Q: What does MACE-MPA-0 (machine-learned potential) give for the H_i (q = 0) defect in Mg3GaSn4 [Pmmm] (vs. pure elements, 32 atoms/cell)?
A: The defect formation enthalpy ΔH_f is 0.40 eV.

Task: estimate the DFT-PBEsol result for the V_Co (q = 0) defect (site 3 of 3) in Ti3Nb3Co7 [R3m] (vs. pure elements, 52 atoms/cell).
Answer: defect formation enthalpy ΔH_f 2.43 eV